Computed values

Task: estimate the MACE-MPA-0+D3(BJ) (machine-learned potential) result for YCr$_{2}$AlO$_{6}$ (space group #146).
Answer: elastic constant C44 91.29 GPa, Poisson's ratio (Hill average) 0.313, longitudinal speed of sound in a polycrystal 7.964 km/s, transverse speed of sound in a polycrystal 4.158 km/s and elastic Debye temperature 629.0 K

Q: What does PET-MAD-S 1.6 (machine-learned potential) give for LaAgF$_{4}$ (space group #123)?
A: The elastic constant C44 is 15.19 GPa, the Poisson's ratio (Hill average) is 0.349, the longitudinal speed of sound in a polycrystal is 4.291 km/s, the transverse speed of sound in a polycrystal is 2.068 km/s and the elastic Debye temperature is 275.7 K.

Q: What does MACE-MPA-0 (machine-learned potential) give for Ir$_{8}$Si (space group #139)?
A: The elastic constant C44 is 171.0 GPa, the Poisson's ratio (Hill average) is 0.344, the longitudinal speed of sound in a polycrystal is 5.262 km/s, the transverse speed of sound in a polycrystal is 2.566 km/s and the elastic Debye temperature is 354.2 K.

Task: estimate the PET-OMat-S (machine-learned potential) result for Ba$_{2}$PbAl (space group #160).
Answer: elastic constant C44 2.72 GPa, Poisson's ratio (Hill average) 0.311, longitudinal speed of sound in a polycrystal 2.169 km/s, transverse speed of sound in a polycrystal 1.135 km/s and elastic Debye temperature 106.3 K